Computed values

crystal, case, method, remark, "one third of the trace of the 29Si hyperfine tensor A, atom with the most spin, charge state +1 [MHz]"
O-vacancy center near the interface of a nitrided SiO₂ gate dielectric on polar-oriented 4H-SiC, "2.0 Å into the amorphous SiO2 from interface 1, the Si face, (0001), of 4H-SiC against nitrided SiO2, at a site bonded to 2 Si", HSE06 hybrid DFT, one site in one model; the carrier is trapped on other atoms nearby; its rebonding leaves an atom further out short of a bond; this method missed its lab check, -523.1